First-principles data

rev-vdW-DF2 predicts that a sheet of CuC4NH3I (space group P-1) (1 layer) has an ionization potential (IP) of 4.49 eV.

WC gives CrIrGa₂ intermetallic (space group Fm3̄m, cubic) a magnetization M of 0.73 Bohr magnetons per atom.

WC predicts that the (0001) face of Rh₃Ga₂Al₂ intermetallic (space group R3̄m, rhombohedral) (6.7 Å film) has a vacuum work function of 4.58 eV.

DFT-r2SCAN predicts that a P_{Cu} center in calcium copper oxide (Ca₂CuO₃) (space group Immm, orthorhombic) (1 in 5) has a substitution energy of -1.64 eV.

PET-OMat-S (machine-learned potential) predicts that Zn substituting for Au in BaAuCu (space group P-6m2) (1 in 8) has a substitution energy of 0.89 eV.

DFT-r2SCAN gives the (101̄0) face of Pd₅Sn intermetallic (space group R32, rhombohedral) (4.2 Å film) an average nearest-neighbor distance of 2.675 Å, a slab thickness between the outermost nuclei of 2.683 Å and a separation of the closest pair of atoms of 2.600 Å.

DFT-HSE06 predicts that the (110) face of cesium thallium manganese chloride (Cs₂TlMnCl₆) (space group Fm3̄m, cubic) (7.5 Å film) has a magnetization M of 0.40 Bohr magnetons per atom.

DFT-r2SCAN predicts that InGa₂As₂Sb (100) (space group Imm2, orthorhombic) (4.2 Å film) has a γ_surf of 0.44 J/m2.

DFT-r2SCAN predicts that the (100) face of YScAg₄ intermetallic (space group Cmmm, orthorhombic) (10.2 Å film) has a γ_surf of 1.08 J/m2.

HSE03 predicts that ordered ZrIn₀.₅Al₀.₅ (110) (space group Pmmm, orthorhombic) (10.0 Å film) has a vacuum work function of 4.14 eV.

optPBE-vdW gives alpha-Po (311) (8.0 Å film) a DOS within ~0.2 eV of EF of 0.380 states/eV per atom.

DFT-PBEsol gives a Fe_{Rh} center in NbRhCu₄ intermetallic (space group F4̄3m, cubic) (1 in 4) a substitution energy of 1.47 eV.